We ran DFT (r2SCAN) on cubic MgZnSn [No. 216] and found that its crystallographic density Dx is 5.34 g/cm³, its E_hull (compound itself excluded from the hull) is 23 meV atom⁻¹, its atomisation energy per atom is 2.27 eV atom⁻¹ and its DOS at the Fermi level is 0.19 per eV per atom.